Computed values

Q: What does hybrid DFT (HSE06) give for ScU3Cu8Si8 (I4mm) (+4.5% biaxial strain in the (001) plane)?
A: The theoretical VBM–CBM gap is 0.00 eV.

Task: estimate the DFT (r2SCAN) result for Sc3O (P6322) (+1.5% biaxial strain in the (0001) plane).
Answer: cell volume per atom 18.4 Å^3/atom

Task: estimate the TPSS result for rhombohedral Sn₂MgPb₂Te₅ (R3̄m) (remark: doubtful: it includes the strain energy of another functional's geometry).
Answer: formation enthalpy -0.46 eV atom⁻¹

Task: estimate the hybrid DFT (HSE06) result for trigonal CdLiLaAs₂ (P3m1) ((0001)-plane biaxial strain: -1.5%).
Answer: me* 0.40 m0

Task: estimate the rVV10 result for orthorhombic PbH₃Br (Cmc2₁) (at 7.5 GPa) (remark: doubtful).
Answer: hole eff. mass (directional harmonic avg.) 0.635 m0

Task: estimate the DFT (PBEsol) result for triclinic Cd₂Zn₂Y₂Mg (P1̄) (P1̄-ordered, unlike-pair fraction 43%).
Answer: theoretical VBM–CBM gap 0.00 eV

Q: What does r2SCAN+D3(BJ) give for Ga5P2AsSb2 (Imm2)?
A: The me* is 0.08 m0.

Task: estimate the HSE06+D3 result for PbRuO3 (P21/m) (at 2 GPa).
Answer: theoretical direct gap Eg,dir 1.182 eV and hole eff. mass (directional harmonic avg.) 0.667 m0